Within DFT (PBE), monoclinic ordered Ga0.5Sc0.5AlBN3 [Cm] is found to have an average distance from Al to its 4 nearest neighbors of 1.873 Å and an average distance from Sc to its 4 nearest neighbors of 2.125 Å.
monoclinic ordered InAlSe1.5S1.5 [C2] was studied in DFT (PBEsol), where its calculated density equals 4.850 g cm⁻³, its mean nearest-neighbor separation equals 2.470 Å, its length of lattice vector a equals 11.18 Å, its unit cell dimension b equals 6.527 Å, its c equals 6.838 Å and its interaxial angle β in the conventional cell equals 122.2 degrees.
Within DFT (PBE), a (100) slab of tetragonal Ca3Hg2 [P4/mbm] (8.4 Å film) is found to have a density of states within about 0.2 eV of the Fermi energy of 0.692 states/eV per atom.
The (100) surface of Mg3Zn2O5 [C2/m] (8.6 Å film) was studied in PBE+U, where its work function Φ equals 4.96 eV.